Calculated properties

IrO2 (P4_2/mnm), -2% uniaxial strain along [110] by LDA → calculated bandgap energy 0.00 eV; vs lab value: unstrained IrO2 (rutile, P42/mnm): band gap = 0 eV (metallic, no gap)
Zr3PdAl3Si2 (P-62m) by HSE12s+SOC → calculated bandgap energy 0.00 eV